Crystal  Space group  Functional  Remark  WN–WP mixing energy (P-6m2 endmembers as reference) [meV per atom]
W3PN2  R32  RPA@r²SCAN  doubtful: it includes the strain energy of another functional's geometry  265.6